Calculated properties

Crystal & Space group & Functional & Hole mass (in the ab plane) [m_e] & Hole mass (along c) [m_e] \\
\hline
tetragonal calcium fluoride (CaF2) & P4_2/mnm, no. 136 & r2SCAN meta-GGA & 5.4 & 4.8 \\
KPrO2 & R-3m & r2SCAN meta-GGA & 2.2 & 7.5 \\